Computed values

[HSE06 on r2SCAN geometries] amorphous Ga2O3, Ga atom (bonded to 5 O; 2.00 Å from the defect) at an O vacancy (charge +2; the missing O was bonded to 3 Ga; nearest metals Ga at 1.7 Å, Ga at 2.0 Å, Ga at 2.8 Å, Ga at 3.3 Å and Ga at 3.3 Å) (remark: such values missed their lab check; a learned potential made the glass; includes a lasting rearrangement of the glass): ⁷¹Ga NMR quadrupolar coupling parameter C_Q = 26.4 MHz